r2SCAN gives the threading screw dislocation (TSD) in hexagonal GaN (gallium nitride) in P6<sub>3</sub>mc, #186 (Burgers vector [0001], line along [0001], core structure: double 6 ring, with bonds between like atoms, dipole array with cores 19 Å apart) (remark: not checked against measurements) a d<sub>min</sub>(Ga-N) at the core of 1.88 Å, a maximum Ga–N bond length at the dislocation core of 2.18 Å, a Ga-Ga bond length at the dislocation core of 2.25 Å and a N-N bond length at the dislocation core of 1.48 Å.